Calculated properties

ZnPd₇As₂ (I4/mmm, No. 139) by DFT-r2SCAN → unsigned quadrupole coupling constant (QCC) of As 18.2 MHz, highest nuclear quadrupole resonance frequency of arsenic 9.08 MHz
VK₂I₅ (C2, No. 5) by r2SCAN+U+rVV10 → density of states effective mass for electrons 7.7 m₀, N_C (300 K) 5.3e+20 per cm³, gap to the next-higher conduction band in the same spin channel 0.03 eV, hole effective mass 7.6 m₀, m*_DOS,h 11 m₀, effective density of states at the valence band edge at 300 K 9.2e+20 per cm³
Ni4PdAlP (P4/mmm) by DFT-r2SCAN → 3d orbital population per Ni atom (occupied states) 8.9, mean energy of the filled nickel 3d states measured from the Fermi level -2.13 eV, 4d orbital population per Pd atom (occupied states) 9.3, mean energy of the filled palladium 4d states measured from the Fermi level -4.03 eV, 3p orbital population per Al atom (occupied states) 2.3, mean energy of the filled aluminum 3p states measured from the Fermi level -4.25 eV
SiP (silicon phosphide) (R3m, No. 160) by r2SCAN+rVV10 → distance between the nearest silicon and phosphorus atoms 2.26 Å
AlGaZnO₄ (Imma, No. 74) by r2SCAN shifted to the HSE06 gap → refractive index along the a axis at 589 nm 1.82, refractive index along the b axis at 589 nm 1.84, index of refraction for c-polarized light (589 nm) 1.83
CaTl₂K₃O₆ (C2/m, No. 12) by DFT-r2SCAN → modulus of the O atomic spin moment with SO coupling 0.16 Bohr magnetons, net μ_spin (SOC) 1.00 μB per formula unit
TlInGaBr3 (P21/m) by r2SCAN+rVV10 → distance between the nearest gallium and bromine atoms 2.62 Å, distance between the nearest indium and bromine atoms 3.02 Å, distance between the nearest thallium and bromine atoms 3.23 Å
Ga₂V₆N (I4/mmm, No. 139) by DFT-r2SCAN → total magnetic moment per atom 0.00 μ_B/atom